Within RPBE on rescaled PBEsol geometries, ruthenium as a solute on the (110) face of cubic W (Im-3m) (unreconstructed, with the step along [1-11], on the vicinal (5 4 -1) surface with terraces 11.6 Å wide, one Ru per 8.2 Å of step, relative to Ru in place of a top-layer W atom in the terrace's middle) (remark: not checked against measurements) is found to have a site energy (in place of a step-edge W atom) of -0.38 eV, a site energy (in place of a top-layer W atom at the step's foot) of 0.42 eV, a site energy (attached to the step as an adatom, with the extra W atom at the bulk's energy) of -0.05 eV and a site energy (as an adatom on the terrace, with the extra W atom at the bulk's energy) of 0.08 eV.
P_Au at the ISF on the (111) plane in cubic Au (Fm-3m) (relative to its site in the bulk) was studied in RPBE on rescaled r2SCAN geometries (VASP) (remark: not checked against measurements; a lower structure may be missing), where its site energy (1.2 Å from the fault's middle, in hexagonal stacking) equals -0.055 eV and its site energy (3.6 Å from the fault's middle, in cubic stacking) equals -0.035 eV.
Mo on Sc's site at the antiphase boundary on (111) in Al3Sc (Pm-3m) (with a shift of 1/2[1-10], relative to its site in the bulk) was studied in r2SCAN (VASP) (remark: not checked against measurements; the reference site may not be converged), where its site energy (1.2 Å from the fault's middle, beside 11 Al and 1 Sc) equals -0.811 eV, its site energy (3.5 Å from the fault's middle, beside 12 Al) equals -0.162 eV, its site energy (5.9 Å from the fault's middle, beside 12 Al) equals 0.081 eV and its site energy (8.3 Å from the fault's middle, beside 12 Al) equals -0.058 eV.
Within r2SCAN (VASP), Se_C at the ISF on the (111) plane in cubic C (Fd-3m) (charge 0, relative to its site in the bulk) (remark: not checked against measurements; a lower structure may be missing) is found to have a site energy (0.3 Å from the fault's middle, in hexagonal stacking) of -0.717 eV, a site energy (1.8 Å from the fault's middle, in hexagonal stacking) of -0.419 eV, a site energy (2.3 Å from the fault's middle, in cubic stacking) of -0.451 eV, a site energy (3.9 Å from the fault's middle, in cubic stacking) of 0.243 eV and a site energy (10.1 Å from the fault's middle, in cubic stacking) of 0.002 eV.
Within PBEsol on rescaled r2SCAN geometries (VASP), O_As at the (110) APB in cubic GaAs (F-43m) (after sliding sideways from the ideal structure, charge +1, relative to its site in the bulk) (remark: not checked against measurements; the reference site may not be converged; the charge may not stay on the guest) is found to have a site energy (1.1 Å from the fault's middle, beside 1 As and 3 Ga) of -0.155 eV and a site energy (3.0 Å from the fault's middle, beside 4 Ga) of -0.225 eV.
Within r2SCAN (VASP), B on In's site at the coherent twin boundary on (111) in InP (F-43m) (a rotation twin, charge 0, relative to its site in the bulk) (remark: not checked against measurements; a relaxation didn't converge) is found to have a site energy (1.3 Å from the fault's middle towards the anion face, in hexagonal stacking) of 0.054 eV, a site energy (2.1 Å from the fault's middle towards the cation face, in cubic stacking) of -0.017 eV, a site energy (4.7 Å from the fault's middle towards the anion face, in cubic stacking) of 0.010 eV and a site energy (5.6 Å from the fault's middle towards the cation face, in cubic stacking) of -0.001 eV.
Within r2SCAN (VASP), Cu interstitial at the (111) ISF in cubic AlP (F-43m) (charge +1, relative to its lowest site in the bulk on the polar fault's lower-energy side) (remark: not checked against measurements; uncertain by about 0.005 eV from the potential step across the fault) is found to have a site energy (11.4 Å from the fault's middle towards the anion face, beside 4 Al and 6 P) of 0.714 eV.